Computed values

Within SevenNet-l3i5 (machine-learned potential), Ba6GaBiO2 in P4/mmm is found to have a ΔHf of -1.38 eV atom⁻¹.
Within r²SCAN, a neutral Va_Si center in rhombohedral WSiC2 in No. 160 (28-site supercell) is found to have a density of states within about 0.4 eV of the Fermi energy of 0.343 states/eV per atom.
Within GGA-PBEsol, a thin film exposing the (0001) face of Co (thickness ~8 Å, Pd replacing the outermost Co atoms) is found to have a mean distance to the closest neighbouring atom of 2.424 angstrom, a thickness t measured between outermost atomic centres of 6.337 angstrom and a nearest-neighbor distance between a substituted site and the rest of the film of 2.630 angstrom.
Within AM05+U, a neutral Zn_Cd center in trigonal beryllium cadmium zinc sulfide BeCdZn2S4 in No. 156 (32-site supercell) is found to have a calculated largest energy gap near the Fermi level of 2.200 eV and a calculated ε(lowest unoccupied) − ε(highest occupied) of 2.200 eV.
Within r²SCAN, a N_B center (site 3 of 3) in orthorhombic tantalum boride Ta5B6 in No. 65 (x_N = 8.33%) is found to have a lattice constant a of 3.138 angstrom, a cell parameter along the b axis of 23.32 angstrom, a unit-cell parameter c of 3.239 angstrom, an average distance from the dopant site to its 2 nearest neighbors of 2.083 angstrom and a relative change in volume per atom of 1.274 %.
rhombohedral indium bismuth gallium oxide InBi2GaO6 in No. 146 was studied in rSCAN (remark: doubtful: it includes the strain energy of another functional's geometry), where its mixing energy relative to In3GaO6 and Bi3GaO6 in the R3 structure equals -51.07 meV/atom.
Within GGA-PBE, tetragonal lanthanum rhodium arsenide LaRh2As2 in No. 129 is found to have a V/N of 18.9 A^3/atom.
A freestanding sheet of Ge2SSe3 was studied in PBEsol+D3, where its density of states within about 0.4 eV of the Fermi energy equals 0.228 states/eV per atom.